Computed values

We ran PBE0-D3(BJ)//ωB97X-D3(BJ) on the gas-phase dissociative electron attachment e⁻ + Al(CF3)Cl2 → Al(CF3)Cl + Cl⁻ (remark: not checked against measurements) and found that its thermochemical threshold energy at 0 K is 1.33 eV.